At the PBEsol + Boltzmann transport level, L10 CdPt (remark: the same calculation in r2SCAN missed its lab check) shows a λa at 295 K, electron mean free path from (ρλ)_a/ρph,a of 28.6 nm, a λc at 295 K, electron mean free path from (ρλ)_c/ρph,c of 35.1 nm, a λe along a (current-weighted, T = 295 K) of 31.4 nm and a c-axis electron mean free path at 295 K (current-weighted average) of 36.6 nm.
According to DFT (r2SCAN), Na diffusing by the vacancy mechanism in cubic scandium trialuminide (Al₃Sc) [Pm3̄m] (substitutional on the Al site, paired with V_Al) (remark: not checked against measurements) has a solute–vacancy binding energy (positive = attractive) of 0.05 eV.
According to r2SCAN+rVV10, P21/c ZrO₂ with 6.25% of the cations replaced by Al and 6.25% by Ta (coherent with the (001) plane of the polar phase at 0% biaxial strain, in its own most stable orientation, one SQS supercell (Zr₂₈Al₂Ta₂O₆₄)) (remark: not checked against measurements) has a min(apc, bpc, cpc) of 5.019 Å, a bpc (apc ≤ bpc ≤ cpc) of 5.250 Å and a longest pseudocubic lattice constant of 5.273 Å.
According to RPBE on rescaled rev-vdW-DF2 geometries, Cl in place of one N atom 4.3 Å below the TiN(100) surface (remark: the same calculation in rev-vdW-DF2 missed its lab check on pure metals) has a substitution energy (Cl taken from gaseous HCl minus ½ H2, N returned to gaseous NH3 minus 3/2 H2) of 4.41 eV.
At the r2SCAN+rVV10 level, C2H4 adsorbed on Si(111), with one CH3 on each top Si atom (coverage 0.87 per nm², intact) (remark: at best metastable, as a reacted form is lower in r2SCAN+rVV10) shows a min. nonbonded d(C···H), C in adsorbate, H in surface of 2.87 Å, a largest-magnitude change in C-H bond length on adsorption (signed) of 0.001 Å and a largest adsorption-induced change in C-C bond length of 0.000 Å.
According to scalar-relativistic r2SCAN, an isolated system of one neutral helium atom and one neutral neon atom (lowest-energy electronic state found) has an energy of the HOMO with the atoms 1.2 Å apart of -9.83 eV, an energy of the HOMO with the atoms 1.3 Å apart of -10.89 eV, an energy of the HOMO with the atoms 1.4 Å apart of -11.72 eV, an energy of the HOMO with the atoms 1.5 Å apart of -12.35 eV, an energy of the HOMO with the atoms 1.6 Å apart of -12.82 eV and an energy of the HOMO with the atoms 1.8 Å apart of -13.41 eV.
According to B2GP-PLYP-D3(BJ)//ωB97X-D3(BJ), the gas-phase ion-pair formation e⁻ + Ir(MeCp)(C2H4)2 → Ir(MeCp)(C2H4)⁻ + C2H4⁺ + e⁻ (remark: not checked against measurements) has a thermochemical onset at 0 K of 11.72 eV.
According to DFT (r2SCAN), the H interstitial (Hᵢ) in cubic iridium (Ir) [Fm3̄m] (energetically preferred site, H with 6 neighboring Ir, referenced to H₂ gas) has a solution energy E_sol excluding zero-point energy of 1.06 eV and a solution energy E_sol including zero-point energy of 1.01 eV.
At the HSE06 at r2SCAN's lattice level, the N interstitial (Nᵢ) in 3C-silicon carbide (3C polytype, charge +2, C2v symmetry, local vibrational mode: the only one, mainly a stretch of C-N) shows a harmonic frequency of 1606 cm^-1.
At the r2SCAN with spin–orbit coupling level, MgCo6Ge6 [P6/mmm] (r2SCAN structure) shows a Sharvin conductance per unit area through the (0001) plane of 0.786 ×10¹⁵ S/m², a Sharvin conductance per unit area through the (101̄0) plane of 0.189 ×10¹⁵ S/m², a Sharvin conductance per unit area through the (112̄0) plane of 0.193 ×10¹⁵ S/m² and a Sharvin conductance per unit area through the (101̄1) plane of 0.438 ×10¹⁵ S/m².
According to LAK on r2SCAN geometries, GaN (P63mc) with Ge on 2.78% of the N sites (1.2×10²¹ cm⁻³) (periodic array of neutral dopants, at the undoped r2SCAN lattice, no spin-orbit coupling) (remark: not checked against measurements) has an energy shift of the bottom of the conduction band on doping, with the cores of the host atoms lined up of 0.098 eV, a spectral weight retained by the conduction band edge of 93 %, a fraction of the conduction band edge state on germanium of 1.0 % and an Ec(minority spin) − Ec(majority spin) of 0.017 eV.
At the DFT (r2SCAN) level, an O atom (bonded to 3 Ga; 3.67 Å from the defect) at interstitial H (charge -1; as a hydroxyl; nearest metals Ga at 2.4 Å, Ga at 2.6 Å, Ga at 2.7 Å, Ga at 2.8 Å and Ga at 2.9 Å) in Ga₂O₃ with an amorphous structure (remark: not checked against measurements; a learned potential made the glass; metals trap two of the electrons, and in HSE06 such forms are almost never as stable as charge +1; includes a lasting rearrangement of the glass; without the cell's charged background, about 0.2 eV higher per unit of positive charge; with the core hole its sign may differ) shows an O 1s XPS binding energy shift (initial-state approximation) referenced to the mean of all O sites in the defect-free film of -0.17 eV and an O 1s binding energy shift in the initial-state approximation, relative to the same atom without the defect of 0.16 eV.
At the r2SCAN with semicore states level, an O atom (bonded to 2 Ga and 1 Zn at 1.83 to 1.95 Å) in gallium zinc oxide (amorphous, 2 Ga per 1 Zn) (quenched structure 1, no defects) (remark: such values missed their lab check; a learned potential made the glass) shows a ¹⁷O NMR quadrupolar coupling parameter C_Q of 5.52 MHz.
At the PBE0-D3(BJ)//ωB97X-D3(BJ) level, the gas-phase electron-impact dissociative ionization e + BH(NH₃) → BH⁺ + NH₃ + 2e (remark: not checked against measurements; a ground state's spin is unsure) shows a thermochemical onset at 0 K of 10.39 eV.
At the ωB97M-V/SMD//B3LYP-D4 level, the reaction of H₃O⁺(aq) with the GaP model cluster Ga(OH)₂(H₂O)-PH₂ that hydrolyzes the Ga–P bond (1 further explicit water, etchant at 1 mol/L, hydrolysis) (remark: this method missed its lab check; the metal has fewer neighbors than in many solids, so may react far more easily than its film; the metal may hold too few waters; with so few waters the separated reactants lie too high, so the etchant seems too reactive; ωB97M-V's barriers on metals are below measured ones) shows a Gibbs free energy barrier at 25 °C (largest rise from the reactants or any preceding minimum) of 66.4 kJ mol⁻¹ and a log10 of the per-bond transition state theory rate in s⁻¹ at 25 °C in 1 M etchant of 1.2.
According to HISS, interstitial O in amorphous In-Ga-Zn oxide (In:Ga:Zn = 1:1:2) (at a site where it rests at charge 0 as a peroxide ion, with O bonded to Ga at 1.89 Å, Ga at 1.97 Å, and O bonded to Zn at 2.10 Å, In at 2.14 Å) (remark: a learned potential made the glass; not checked against measurements, and a related check on crystals missed; a single hole may be bound too weakly; one site in one model; includes a lasting rearrangement of the glass) has an effective two-electron correlation energy (U_eff) of -0.60 eV.
At the PBEsol ΔSCF on r2SCAN+rVV10 geometries level, a surface N atom (bonded to 5 Ta; level with the surface's top heavy atom; one of 4 alike) of distorted, bare (100) slab of cubic TaN (remark: its lab check passed, but had no case like this; the thin slab distorts; the surface is metastable, as it has a lower form; the slab is probably too thin, so it may be 0.4 eV off) shows a N 1s core-level binding energy (CLBE, Fermi-level reference, aligned to one measured peak) of 397.86 eV and a N 1s core-level shift with respect to the substrate line of -0.78 eV.
At the r2SCAN+rVV10 level, the reaction Se-Se + HF → Se-F + H-Se of one molecule with one Se-Se bond in amorphous-phase GeSe₂ (at one 2.36 Å bond picked as typical, with the attacked Se bonded to 1 Se and 1 Ge, and the leaving Se to 1 Ge and 1 Se at an angle of 98° to the bond) (remark: a learned potential made the glass) shows a zero-point vibrational energy correction for the pre-reactive complex with respect to the separated molecule and glass of 0.05 eV.
At the PBE0-D3(BJ)//ωB97X-D3(BJ) level, the electron-impact fragmentation of Ru(CO)(N₂) gas into the anion Ru(CO)⁻ and the cation N₂⁺ (remark: not checked against measurements) shows a thermochemical onset at 0 K of 15.66 eV.
According to RPBE, cubic gold (Au) [Fm3̄m] (pure shear stress on the (001) plane in the [110] direction) (remark: past the first instability in r2SCAN) has a true stress in shear at 10.5% strain of 1.46 GPa, a true stress in shear at 12.2% strain of 1.53 GPa, a true stress in shear at 14% strain of 1.55 GPa, a true stress in shear at 17.5% strain of 1.50 GPa and a true stress in shear at 21% strain of 1.39 GPa.
According to r2SCAN+rVV10, N-doped monoclinic HfO₂ (P21/c) with N on 6.25% of anion sites and charge-compensating vacancies on 3.12% of O sites (no applied stress or strain, modeled with a Hf₃₂O₅₈N₄ cell) has a mean Hf charge state from Bader partitioning, positive for electron loss of 2.69 e, a mean O charge state from Bader partitioning, positive for electron loss of -1.36 e and a mean N charge state from Bader partitioning, positive for electron loss of -1.76 e.
According to rev-vdW-DF2, the reaction SiHCl* → SiCl* + H* on Si-terminated tetragonal MoSi2(112) (remark: the barrier may be too low, as DFT didn't follow the whole path) has a Si–H distance in the transition state, breaking bond of 1.98 Å, an imaginary frequency of the transition state (magnitude, rigid slab) of 425 cm^-1, a net adsorbate charge at the transition state from Bader analysis of -0.33 e and a zero-point energy correction to the forward activation energy of -0.06 eV.
According to DFT (LDA), anatase TiO2 with 1 Sr for Ti and 2 Ta for Ti in 8 formula units (lowest arrangement found, stress-free) (remark: the same calculation in r2SCAN+rVV10 missed its lab check; these methods wrongly put other TiO2 phases below rutile) has an E − E_rutile of -116.0 meV per formula unit.
At the DFT (PBEsol) level, CaTiO₃ perovskite (coherent (110) layer, biaxial misfit strain um = -2%, Pnma phase) (remark: not checked against measurements) shows a frequency of the lowest optical mode at Γ in the 20-atom cell without LO-TO splitting of 33 cm^-1 and a highest zone-centre optical phonon frequency in the 20-atom cell without LO-TO splitting of 814 cm^-1.